[r2SCAN] monoclinic CuZnV2O7 [C2]: mean phonon frequency (Cu) = 196 cm-1, mean phonon frequency (Zn) = 176 cm-1, mean phonon frequency (V) = 410 cm-1, mean phonon frequency (O) = 433 cm-1
[r2SCAN] cubic Ti7NbN8 [Fm-3m]: mean phonon frequency (Ti) = 238 cm-1, mean phonon frequency (Nb) = 187 cm-1, mean phonon frequency (N) = 527 cm-1
[r2SCAN+rVV10] monoclinic In3AsP2 [Cc]: mean phonon frequency (In) = 122 cm-1, mean phonon frequency (As) = 177 cm-1, mean phonon frequency (P) = 290 cm-1
[r2SCAN+rVV10] vacancy-ordered double perovskite Cs2TeBr6 [Fm-3m]: mean phonon frequency (Cs) = 49 cm-1, mean phonon frequency (Te) = 139 cm-1, mean phonon frequency (Br) = 89 cm-1
[r2SCAN+U] tetragonal Ba2YWO6 [P4_2/m]: mean phonon frequency (Ba) = 93 cm-1, mean phonon frequency (Y) = 211 cm-1, mean phonon frequency (W) = 187 cm-1, mean phonon frequency (O) = 369 cm-1
[r2SCAN+rVV10] orthorhombic SiSeS [Ima2]: mean phonon frequency (Si) = 381 cm-1, mean phonon frequency (Se) = 141 cm-1, mean phonon frequency (S) = 257 cm-1
[r2SCAN] CdGeAsP [I212121]: mean phonon frequency (Cd) = 100 cm-1, mean phonon frequency (Ge) = 188 cm-1, mean phonon frequency (As) = 178 cm-1, mean phonon frequency (P) = 287 cm-1
[r2SCAN+rVV10] La3MnGaSe7 [P63]: mean phonon frequency (La) = 102 cm-1, mean phonon frequency (Mn) = 133 cm-1, mean phonon frequency (Ga) = 181 cm-1, mean phonon frequency (Se) = 137 cm-1
[r2SCAN] perovskite SrIrO3 [Pnma]: mean phonon frequency = 296 cm-1, Debye temperature of the mean phonon frequency = 567 K, widest phonon gap = 75 cm-1, zero point energy = 55.0 meV/atom, isochoric specific heat at 298 K = 0.312 J/(g K)
[r2SCAN+U] cubic Cs2NiF6 [Fm-3m]: mean phonon frequency (Cs) = 63 cm-1, mean phonon frequency (Ni) = 393 cm-1, mean phonon frequency (F) = 310 cm-1
[r2SCAN+rVV10] Zn5Te4Se [P3m1]: mean phonon frequency (Zn) = 142 cm-1, mean phonon frequency (Te) = 118 cm-1, mean phonon frequency (Se) = 143 cm-1
[r2SCAN] NbP2O7 [P21]: mean phonon frequency (Nb) = 239 cm-1, mean phonon frequency (P) = 641 cm-1, mean phonon frequency (O) = 518 cm-1
[r2SCAN] hexagonal YPt2B [P6_222]: mean phonon frequency (Y) = 148 cm-1, mean phonon frequency (Pt) = 105 cm-1, mean phonon frequency (B) = 543 cm-1
[r2SCAN] tetragonal CaMg2MnS4 [I4/mmm]: mean phonon frequency (Ca) = 218 cm-1, mean phonon frequency (Mg) = 190 cm-1, mean phonon frequency (Mn) = 128 cm-1, mean phonon frequency (S) = 219 cm-1
[r2SCAN+rVV10] triclinic C18H14MnN8O4 [P-1]: mean phonon frequency (Mn) = 170 cm-1, mean phonon frequency (C) = 821 cm-1, mean phonon frequency (O) = 479 cm-1, mean phonon frequency (N) = 535 cm-1, mean phonon frequency (H) = 1673 cm-1
[r2SCAN+rVV10] Hg3AsSe4I [P63mc]: mean phonon frequency (Hg) = 60 cm-1, mean phonon frequency (As) = 166 cm-1, mean phonon frequency (Se) = 146 cm-1, mean phonon frequency (I) = 67 cm-1
[r2SCAN+rVV10] TlCdBr3 [Pnma]: mean phonon frequency (Tl) = 39 cm-1, mean phonon frequency (Cd) = 94 cm-1, mean phonon frequency (Br) = 97 cm-1
[r2SCAN] Be3Al2Si6O18 [P6/mcc]: mean phonon frequency (Be) = 638 cm-1, mean phonon frequency (Al) = 414 cm-1, mean phonon frequency (Si) = 622 cm-1, mean phonon frequency (O) = 543 cm-1
[r2SCAN+U] rhombohedral Cu3MgFe2O8 [R-3m]: mean phonon frequency = 349 cm-1, Debye temperature of the mean phonon frequency = 670 K, widest phonon gap = 10 cm-1, zero point energy = 65.0 meV/atom, isochoric specific heat at 298 K = 0.598 J/(g K)
[r2SCAN] BaMg4Si3 [P4/mmm]: mean phonon frequency = 211 cm-1, Debye temperature of the mean phonon frequency = 404 K, widest phonon gap = 27 cm-1, zero point energy = 39.2 meV/atom, isochoric specific heat at 298 K = 0.569 J/(g K)
[r2SCAN+rVV10] monoclinic Mg3Te2Se [Cc]: mean phonon frequency (Mg) = 234 cm-1, mean phonon frequency (Te) = 95 cm-1, mean phonon frequency (Se) = 131 cm-1
[r2SCAN+rVV10] orthorhombic Pb2As3O6Cl [Pnma]: mean phonon frequency (Pb) = 75 cm-1, mean phonon frequency (As) = 230 cm-1, mean phonon frequency (O) = 417 cm-1, mean phonon frequency (Cl) = 114 cm-1
[r2SCAN] cubic ordered Ga0.75Al0.25N [P-43m]: mean phonon frequency (Ga) = 243 cm-1, mean phonon frequency (Al) = 435 cm-1, mean phonon frequency (N) = 607 cm-1
[r2SCAN] monoclinic NdP5 [P2_1/m]: mean phonon frequency (Nd) = 110 cm-1, mean phonon frequency (P) = 297 cm-1
[r2SCAN+rVV10] PtSn3S8 [R-3m]: mean phonon frequency (Pt) = 152 cm-1, mean phonon frequency (Sn) = 143 cm-1, mean phonon frequency (S) = 264 cm-1
[r2SCAN] hexagonal Eu2IrGa3 [P6_3/mmc]: mean phonon frequency (Eu) = 91 cm-1, mean phonon frequency (Ir) = 97 cm-1, mean phonon frequency (Ga) = 146 cm-1
[r2SCAN] cubic Hf3N4 [I-43d]: mean phonon frequency (Hf) = 154 cm-1, mean phonon frequency (N) = 519 cm-1
[r2SCAN] monoclinic Ba5PN5 [C2/m]: mean phonon frequency (Ba) = 97 cm-1, mean phonon frequency (P) = 496 cm-1, mean phonon frequency (N) = 412 cm-1
[r2SCAN] triclinic CuZrF6 [P-1]: mean phonon frequency (Cu) = 213 cm-1, mean phonon frequency (Zr) = 236 cm-1, mean phonon frequency (F) = 277 cm-1
[r2SCAN] SmBS3 [Pna21]: mean phonon frequency (Sm) = 99 cm-1, mean phonon frequency (B) = 627 cm-1, mean phonon frequency (S) = 255 cm-1
[r2SCAN+rVV10] tetragonal ordered InSb0.5As0.5 [P-4m2]: mean phonon frequency = 131 cm-1, Debye temperature of the mean phonon frequency = 251 K, widest phonon gap = 0 cm-1, zero point energy = 24.3 meV/atom, isochoric specific heat at 298 K = 0.225 J/(g K)
[r2SCAN] tetragonal AlTa2O6 [P4_2/mnm]: mean phonon frequency (Al) = 404 cm-1, mean phonon frequency (Ta) = 169 cm-1, mean phonon frequency (O) = 473 cm-1